## orthorhombic ReFeNi2 (No. 47)
MACE-MPA-0 (machine-learned potential) results
remark: not the ground state
formation enthalpy: 0.03 eV atom⁻¹

## orthorhombic HfTaNbN3 (No. 44)
SevenNet-0 (machine-learned potential) results
formation enthalpy: -1.24 eV atom⁻¹

## trigonal Al2NP (No. 156)
PW91 results
remark: doubtful: it includes the strain energy of another functional's geometry
formation enthalpy: -0.82 eV atom⁻¹

## ScInAl2N4 (P3m1)
LDA results
formation enthalpy: -1.31 eV atom⁻¹

## orthorhombic ZrTi2VSi8 (No. 25)
LDA results
formation enthalpy: -0.63 eV atom⁻¹

## orthorhombic SnGeO2 (No. 36)
vdW-DF-cx results
formation enthalpy: -1.29 eV atom⁻¹

## chalcopyrite ZnSnAs2 (No. 122)
GGA-PBEsol results
formation enthalpy: -0.15 eV atom⁻¹
experiment: formation enthalpy = -58.6 kJ/mol

## CsGaSeTe (Pmm2)
SevenNet-l3i5 (machine-learned potential) results
formation enthalpy: -0.73 eV atom⁻¹

## hexagonal LuLaIr6B4 (No. 191)
PET-OMat-S (machine-learned potential) results
formation enthalpy: -0.66 eV atom⁻¹

## trigonal Ti4SSe7 (No. 156)
LDA results
remark: doubtful: it includes the strain energy of another functional's geometry
formation enthalpy: -1.04 eV atom⁻¹

## YScO3 (P63/mmc)
GGA-PBEsol results
formation enthalpy: -3.64 eV atom⁻¹

## monoclinic WSnS3Te (No. 11)
vdW-DF-C09 results
formation enthalpy: -0.49 eV atom⁻¹